Simulation summary

hydroxylated α-Al2O3 (0001) facet with bridge-bonded OH at a surface concentration of 15.3/nm², surface Al atom (bonded to 5 O; 1.4 Å below the adsorbate-free surface's top heavy atom) beside intact adsorbed BCl3, coverage 0.73 per nm²; PBEsol ΔSCF on r2SCAN+rVV10 geometries (remark: its lab check passed, but had no case like this; a bond of the surface opens); Al 2p3/2 core-level shift with respect to the substrate line: 0.48 eV